Calculated properties

## RuSi (ruthenium monosilicide) (#221), diffusion of interstitial zinc
r²SCAN results
Zn magnetic moment in the lowest-energy configuration: 0 μ_B
ΔV_rel (ground state): 25.0 Å³
d_min(Zn-Ru) in the lowest-energy configuration: 2.61 angstrom
d_min(Zn-Si) in the lowest-energy configuration: 2.66 angstrom